[a mean-field microkinetic model on rev-vdW-DF2 (worse than guessing on published processes)] Ti(CH3)Cl3/SiH3N(CH3)2 thermal ALD process for TiSi2 on Si-terminated TiSi2(111) (C54 phase), doses: 10 Pa for 2 s then 100 Pa for 10 s, with 5 s purges (remark: this model missed its lab check; the model has no sink for the precursor's carbon, so any that stays limits growth; saturation is unsure, as dense layers rebuild the surface; no growth of TiSi2, with solid C favoured; that may be false, as this functional puts deposition too far uphill): net Si growth per cycle at 100 °C = 0.00 atoms/nm², net Ti growth per cycle at 100 °C = 0.00 atoms/nm², net Si growth per cycle at 200 °C = 0.00 atoms/nm², net Ti growth per cycle at 200 °C = 0.00 atoms/nm², net Si growth per cycle at 300 °C = 0.00 atoms/nm², net Ti growth per cycle at 300 °C = 0.00 atoms/nm²